DFT results

DFT-PBEsol gives SrCu4As2 (R-3m) (-2% biaxial strain in the (0001) plane) an electronic density of states near the Fermi level (within about 0.2 eV) of 0.278 states/eV per atom, an E$_{strain}$ of 9.812 meV per atom and an avg. in-plane stress (+ = tension) of -4.687 GPa.